{"compound": "AuC3PtTi4", "space_group": "No. 11", "method": "r2SCAN", "total magnetic moment per atom [μB/atom]": 0.00}
{"compound": "Al2Zn", "space_group": "No. 164", "method": "r2SCAN", "total magnetic moment per atom [μB/atom]": 0.00}
{"compound": "gadolinium molybdate (Gd2Mo3O12)", "space_group": "No. 230", "method": "r2SCAN", "remark": "the magnetic order is undecided", "total magnetic moment per atom [μB/atom]": 0.00}
{"compound": "As3SbSe6", "space_group": "No. 11", "method": "HSE06+D3", "total magnetic moment per atom [μB/atom]": 0.00}
{"compound": "Hf2LaN3", "space_group": "No. 194", "method": "r2SCAN", "total magnetic moment per atom [μB/atom]": 0.00}
{"compound": "CsCl-type PtSc", "method": "revTPSS", "total magnetic moment per atom [μB/atom]": 0.00}
{"compound": "Bi2Ge3O9", "space_group": "P63/m", "method": "r2SCANh", "total magnetic moment per atom [μB/atom]": 0.00}
{"compound": "S3Si2Ta4Te5", "space_group": "No. 1", "method": "r2SCAN+rVV10", "total magnetic moment per atom [μB/atom]": 0.00}
{"compound": "lanthanum oxytelluride (La2O2Te)", "space_group": "No. 164", "method": "HSE06", "total magnetic moment per atom [μB/atom]": 0.00}
{"compound": "majindeite (Mg2Mo3O8)", "method": "r2SCAN+U+rVV10", "total magnetic moment per atom [μB/atom]": 0.00}
{"compound": "As2P9", "space_group": "No. 15", "method": "vdW-DF3-opt2", "total magnetic moment per atom [μB/atom]": 0.00}
{"compound": "Al16HgO32Sn7", "space_group": "No. 6", "method": "r2SCANh", "total magnetic moment per atom [μB/atom]": 0.00}
{"compound": "AlCaLiN2", "space_group": "No. 14", "method": "r2SCAN", "total magnetic moment per atom [μB/atom]": 0.00}
{"compound": "GaRu3", "space_group": "No. 194", "method": "r2SCAN", "total magnetic moment per atom [μB/atom]": 0.59}
{"compound": "CuNiO2", "space_group": "C2/m", "method": "r2SCAN+U+rVV10", "total magnetic moment per atom [μB/atom]": 0.00}
{"compound": "Cu2Ge3La6Ni", "space_group": "No. 11", "method": "r2SCAN", "remark": "the magnetic order is undecided", "total magnetic moment per atom [μB/atom]": 0.15}
{"compound": "silicon disulfide (SiS2)", "space_group": "No. 163", "method": "r2SCAN+D4", "total magnetic moment per atom [μB/atom]": 0.00}
{"compound": "nickel orthosilicate (Ni2SiO4)", "space_group": "No. 74", "method": "r2SCAN+U", "remark": "the magnetic order is undecided", "total magnetic moment per atom [μB/atom]": 0.00}
{"compound": "CdCu4Ge2O8Zn", "space_group": "No. 3", "method": "r2SCAN", "total magnetic moment per atom [μB/atom]": 0.00}
{"compound": "LiN3Zr2", "space_group": "No. 164", "method": "r2SCAN", "total magnetic moment per atom [μB/atom]": 0.00}
{"compound": "molybdenum trioxide (MoO3)", "space_group": "No. 43", "method": "r2SCAN", "total magnetic moment per atom [μB/atom]": 0.00}
{"compound": "C31Ti30Y", "space_group": "No. 148", "method": "r2SCAN", "total magnetic moment per atom [μB/atom]": 0.00}
{"compound": "Eu2Pd3Ag14", "space_group": "R-3m", "method": "r2SCAN", "remark": "the magnetic order is undecided", "total magnetic moment per atom [μB/atom]": 0.75}
{"compound": "W7Ge", "space_group": "P4/mmm", "method": "r2SCAN", "total magnetic moment per atom [μB/atom]": 0.00}